tetragonal LiHg₂AlSe₄ [No. 82] / GGA-PBEsol / bulk modulus: 44 GPa
monoclinic Sc₂In₂YN₅ [No. 12] / PET-OMat-S (machine-learned potential) / bulk modulus: 165 GPa
tetragonal ordered K₀.₇₅Rb₀.₂₅SrBi [No. 107] / GGA-PBEsol / bulk modulus: 15 GPa
orthorhombic Pt₂IrZn [No. 65] / PET-OMat-S (machine-learned potential) / bulk modulus: 230 GPa
monoclinic ReSSe [No. 12] / rVV10 / bulk modulus: 49 GPa
tetragonal ordered CdS₀.₇₅Te₀.₂₅ [No. 115] / GGA-PBEsol / bulk modulus: 55 GPa
AgCuAl2 [I-4m2] / GGA-PBEsol / bulk modulus: 112 GPa
tetragonal BaMgSb [No. 139] / PET-OMat-S (machine-learned potential) / bulk modulus: 30 GPa
tetragonal ordered Ba₀.₅Sr₀.₅In [No. 123] / PET-MAD-S 1.6 (machine-learned potential) / bulk modulus: 27 GPa
rhombohedral GaAlSe₃ [No. 161] / PET-OMAD-S (machine-learned potential) / bulk modulus: 76 GPa
trigonal Ge₃C [No. 156] / GFN1-xTB (tight binding) / bulk modulus: 95 GPa
rhombohedral CaCu₄P₂ [No. 166] / HSE / bulk modulus: 93 GPa
tetragonal VRuCo₂ [No. 123] / HSE12s / bulk modulus: 285 GPa
rhombohedral ordered In₀.₇₅Al₀.₂₅P₀.₇₅Sb₀.₂₅ [No. 160] / GGA-PBEsol / bulk modulus: 63 GPa
monoclinic Ca₃AlGa₂Si₂NbO₁₄ [No. 5] / GGA-PBEsol / bulk modulus: 107 GPa
WNi3Zn2 [P4/mmm] / GGA-PBEsol / bulk modulus: 201 GPa
orthorhombic TaZr₂TiN₄ [No. 65] / GGA-PBEsol / bulk modulus: 288 GPa
BaRaSe2 [P4/mmm], 1 + 1 superlattice / PET-MAD-S 1.6+D3(BJ) (machine-learned potential) / bulk modulus: 37 GPa
NiAu7 [Fm-3m] / EAM (force field) / bulk modulus: 169 GPa
La6As2Se3S [C2] / GGA-PBEsol / bulk modulus: 77 GPa
AuRhO2 [R-3m] / PET-OMAD-S (machine-learned potential) / bulk modulus: 183 GPa
tetragonal MoRuAg [No. 107] / HSE12s / bulk modulus: 163 GPa
GaTaO4 [F-43m] / HSE / bulk modulus: 98 GPa
tetragonal NbPdGe [No. 107] / SevenNet-l3i5 (machine-learned potential) (remark: doubtful: it relaxed to a cell whose proportions differ from the given one's by over 8%) / bulk modulus: 170 GPa
hexagonal NaCaLuH₆ [No. 174] / PET-OMat-S (machine-learned potential) / bulk modulus: 51 GPa
CsCl-type LuPd / PET-OMAD-S (machine-learned potential) / bulk modulus: 101 GPa
Hf3TiZn4 [Im-3m] / HSE / bulk modulus: 118 GPa
tetragonal Li₂Pd₃Zn [No. 123] / GGA-PBEsol / bulk modulus: 105 GPa
AuInPd2 [Pmm2] / PET-OMAD-S (machine-learned potential) / bulk modulus: 149 GPa
cubic ScCu₄Ga [No. 216] / GGA-PBEsol / bulk modulus: 135 GPa
hexagonal Nb₄AlSnC₂ [No. 187] / GGA-PBEsol / bulk modulus: 175 GPa
RuRhAu2 [I-4m2] / HSE / bulk modulus: 223 GPa